* dissociation of aqueous [Cr(HO2)(H2O)5]²⁺ into [Cr(HO2)(OH)(H2O)4]⁺ and H⁺, ligand, in any protonation state: peroxide: PBE0-D3(BJ)/SMD//B3LYP-D4 with no outer waters and a literature proton hydration energy (remark: the same calculation in ωB97M-V/SMD missed its lab check; the method's mean absolute error on like measurements is 4.1 log units) acid dissociation constant (pKa) at 25 °C 2.0
* LiNbO3 (space group R3c), 180° domain boundary on (10-10), X wall, +3% biaxial strain perpendicular to the polar axis: HSE06 on r2SCAN+rVV10 geometries (remark: not checked against measurements; the cell's two walls differ) domain wall energy 199.9 mJ/m², energy barrier for domain-wall motion by one step, per unit area 22.4 mJ/m²
* first transition state in the aqueous cleavage of the Hf-O bond of Hf(OH)3-OAl(OH)2(H2O) (a cluster model of doped or mixed HfO2) by HF, 3 further explicit waters, etchant at 1 mol/L, a path on which the metal first binds the new group; at this point: Hf-F forms: B3LYP-D4/C-PCM interatomic distance r(Hf-O) for the bond to the departing group 2.179 Å, magnitude of the imaginary wavenumber 114 cm⁻¹, forming Hf–F bond distance 2.819 Å, angle between the forming bond and the leaving-group bond 60 °
* a-HfO2/a-InGaZn4O7 stack, O atom (bonded to 1 Zn at 1.96 Å and 2 Hf at 2.05 to 2.24 Å; 0.1 Å into the amorphous InGaZn4O7 from the interface) in a stack: r2SCAN ΔSCF on HSE06 geometries (remark: atoms' shifts narrowly missed their lab check; one small model of the interface) O 1s core-level shift with respect to the mean binding energy in the a-InGaZn4O7 interior -0.73 eV
* single F-for-O substitution in a low-density model of amorphous InGaZnO4 at 5.24 g/cm³, oxygen position formerly bound to one gallium (1.87 Å) and two indium atoms (2.11, 2.15 Å): DD-PBE0 (remark: a learned potential made the glass; not checked against measurements; one site in one model) (+/-) thermodynamic transition level below the conduction band edge -0.22 eV
* reaction of [Zn(H2O)6]²⁺ with C4H4O4²⁻ in water to give [Zn(C4H4O4)(H2O)5] and H2O, ligand, in any protonation state: succinate: PBE0-D3(BJ)/SMD//B3LYP-D4 with 12 explicit outer waters (remark: the same calculation in ωB97M-V/SMD missed its lab check; the method's mean absolute error on like measurements is 2.2 log units) log10 of the complex formation constant at 25 °C 6.9
* Na–Bi pair (neutral atoms, isolated), lowest state identified, atoms colliding head-on, vs. initial relative kinetic energy: scalar-relativistic MP2 (remark: not checked against measurements) minimum interatomic separation R_min in a collision at 1000 eV 0.557 Å, minimum interatomic separation R_min in a collision at 3000 eV 0.383 Å
* gallium zinc oxide (amorphous, 5 Ga per 1 Zn), Ga atom (bonded to 6 O; 3.84 Å from the defect) at an O vacancy (charge 0; the missing O was bonded to 3 Ga; nearest metals Ga at 1.6 Å, Ga at 1.6 Å, Ga at 2.3 Å, Ga at 3.3 Å and Ga at 3.7 Å): r²SCAN (remark: not checked against measurements; a learned potential made the glass; with the core hole its sign may differ) Ga 1s binding energy shift in the initial-state approximation, relative to the Ga mean in the pristine film -0.22 eV, ΔE_B(Ga 1s, initial state) with respect to the same site in the defect-free cell 0.00 eV